DFT results

r2SCAN+rVV10 run on ZnAl2Te4 in I-4 finished: elastic constant (C11) = 55.8 GPa, elastic constant (C12) = 26.1 GPa, elastic constant (C13) = 28.7 GPa, elastic constant (C33) = 57.0 GPa, elastic constant (C44) = 31.3 GPa, elastic constant (C66) = 30.4 GPa
r2SCAN+rVV10 run on monoclinic OsAg₃Br₉ in Cc, no. 9 finished: states at the Fermi level = 0.38 per eV per atom